compound  space group  functional  electronic permittivity
SrGa2S4  Fddd  revPBE+D3  5.37